First-principles data

Calculations on BaSr2Br6 (I4/mmm, no. 139) with HSE yield a calculated E_g of 5.38 eV. Calculations on wurtzite CdS with DD-RSH-CAM with spin-orbit coupling yield a calculated E_g of 2.77 eV. Experimentally, CdS (P63mc) has a band gap of 2.5 eV (wurtzite, bulk). Calculations on BaRu2Ge2 (I4/mmm, no. 139) with GGA-PBE yield a calculated E_g of 0.00 eV. Calculations on Li2CaGe (Fm-3m, no. 225) with HSE yield a calculated E_g of 0.35 eV. With GGA-PBE, we obtain for KPrPdO3 (C2/m, no. 12) (remark: 4f levels left out) a calculated E_g of 0.48 eV. Calculations on NaTcO(PO4) (C2/c, no. 15) with HSE yield a calculated E_g of 2.59 eV. With HSE, we obtain for MoSeI (F-43m) a calculated E_g of 1.78 eV. Calculations on MgCd2TeS2 (I-4m2) with HSE yield a calculated E_g of 1.81 eV. With HSE, we obtain for Sr2Lu4ZnO9 (C2/m) a calculated E_g of 5.03 eV. Calculations on tetragonal Cu2CdGeSe4 with HSE yield a calculated E_g of 0.85 eV. Measurements on it find a band gap of 1.2 eV (α, stannite type). With r2SCAN+U, we obtain for NaTl2CeF6 (Fm-3m, no. 225) a calculated E_g of 0.76 eV. Calculations on HfNF (P4/nmm, no. 129) with r²SCAN yield a calculated E_g of 0.00 eV.